| Crystal | System | Functional | Remark | Transition level above valence band of amorphous InGaZnO4 (-1/-2) [eV] |
|---|---|---|---|---|
| Zn on Si's site near the interface of amorphous SiO2 on amorphous InGaZnO4 (model 2) | 5.7 Å into the amorphous SiO2 from interface 2, at a site bonded to 4 O | HISS | one site in one model; the same calculation in HSE06 missed its lab check | 2.39 |